Simulation summary

| crystal | symmetry | case | method | result |
|---|---|---|---|---|
| Nd₂Zr₂O₇ | No. 227 | temperature: 300 | r2SCAN meta-GGA | largest principal value of the r2SCAN BTE lattice thermal conductivity tensor at room temperature 1.62 W/m·K; Tr(κL)/3 of the isotopically pure material at room temperature (BTE, r2SCAN functional) 1.62 W/m·K; 4ph scattering rate Γ_4ph normalised by the total rate for heat-carrying modes at room temperature (BTE with r2SCAN force constants) 18 %; cutoff MFP giving half of the total lattice thermal conductivity at room temperature by the BTE with the r2SCAN meta-GGA 19.8 nm |
| NaScGeO4 | Pnma | temperature: 300 | r2SCAN meta-GGA | largest principal value of the r2SCAN BTE lattice thermal conductivity tensor at room temperature 6.04 W/m·K; Tr(κL)/3 of the isotopically pure material at room temperature (BTE, r2SCAN functional) 4.22 W/m·K; 4ph scattering rate Γ_4ph normalised by the total rate for heat-carrying modes at room temperature (BTE with r2SCAN force constants) 8 %; cutoff MFP giving half of the total lattice thermal conductivity at room temperature by the BTE with the r2SCAN meta-GGA 19.3 nm |
| CsK₄SbTe | No. 123 | temperature: 300 | r²SCAN+rVV10 | largest principal value of the r2SCAN BTE lattice thermal conductivity tensor at room temperature 0.67 W/m·K; minimum principal component of κph(300 K) from the BTE at the r²SCAN level 0.63 W/m·K; max-to-min anisotropy ratio of the phonon thermal conductivity at room temperature from r²SCAN BTE calculations 1.06; Tr(κL)/3 of the isotopically pure material at room temperature (BTE, r2SCAN functional) 0.65 W/m·K; ⟨Γ/ω⟩ (phonon BTE, r2SCAN, 300 K) 7.3 %; cutoff MFP giving half of the total lattice thermal conductivity at room temperature by the BTE with the r2SCAN meta-GGA 15.6 nm |
| LuAuO₂ | No. 166 | temperature: 300 | r2SCAN meta-GGA | largest principal value of the r2SCAN BTE lattice thermal conductivity tensor at room temperature 8.40 W/m·K; Tr(κL)/3 of the isotopically pure material at room temperature (BTE, r2SCAN functional) 7.61 W/m·K; 4ph scattering rate Γ_4ph normalised by the total rate for heat-carrying modes at room temperature (BTE with r2SCAN force constants) 22 %; cutoff MFP giving half of the total lattice thermal conductivity at room temperature by the BTE with the r2SCAN meta-GGA 24.3 nm |
| LiCaCl₃ | No. 12 | temperature: 300 | r2SCAN meta-GGA | largest principal value of the r2SCAN BTE lattice thermal conductivity tensor at room temperature 2.67 W/m·K; minimum principal component of κph(300 K) from the BTE at the r²SCAN level 1.17 W/m·K; max-to-min anisotropy ratio of the phonon thermal conductivity at room temperature from r²SCAN BTE calculations 2.28; Tr(κL)/3 of the isotopically pure material at room temperature (BTE, r2SCAN functional) 1.78 W/m·K; ⟨Γ/ω⟩ (phonon BTE, r2SCAN, 300 K) 3.7 %; relative coherence contribution to the lattice thermal conductivity at room temperature (BTE, r2SCAN) 11 % |
| Ba₂ZnTeO₆ | No. 12 | temperature: 300 | r2SCAN meta-GGA | largest principal value of the r2SCAN BTE lattice thermal conductivity tensor at room temperature 1.44 W/m·K; minimum principal component of κph(300 K) from the BTE at the r²SCAN level 1.13 W/m·K; max-to-min anisotropy ratio of the phonon thermal conductivity at room temperature from r²SCAN BTE calculations 1.28; Tr(κL)/3 of the isotopically pure material at room temperature (BTE, r2SCAN functional) 1.31 W/m·K; mode-averaged phonon linewidth normalized by frequency at room temperature with the r2SCAN meta-GGA 5.3 %; proportion of the phonon thermal conductivity due to interband tunnelling at room temperature in r2SCAN 33 % |
| MgCd(CO₃)₂ | No. 2 | temperature: 300 | r2SCAN meta-GGA | largest principal value of the r2SCAN BTE lattice thermal conductivity tensor at room temperature 3.69 W/m·K; Tr(κL)/3 of the isotopically pure material at room temperature (BTE, r2SCAN functional) 3.10 W/m·K; 4ph scattering rate Γ_4ph normalised by the total rate for heat-carrying modes at room temperature (BTE with r2SCAN force constants) 10 %; cutoff MFP giving half of the total lattice thermal conductivity at room temperature by the BTE with the r2SCAN meta-GGA 15.9 nm |
| CsIn₃Al₂Te₈ | No. 12 | temperature: 300 | r²SCAN+rVV10 | largest principal value of the r2SCAN BTE lattice thermal conductivity tensor at room temperature 1.27 W/m·K; Tr(κL)/3 of the isotopically pure material at room temperature (BTE, r2SCAN functional) 0.66 W/m·K; r2SCAN+vdW average phonon linewidth-to-frequency ratio at room temperature 4.8 %; relative coherence contribution to the lattice thermal conductivity at room temperature (dispersion-corrected r2SCAN) 20 %; 4ph scattering rate Γ_4ph normalised by the total rate for heat-carrying modes at room temperature (BTE with r2SCAN force constants) 16 %; cutoff MFP giving half of the total lattice thermal conductivity at room temperature by the BTE with the r2SCAN meta-GGA 4.0 nm |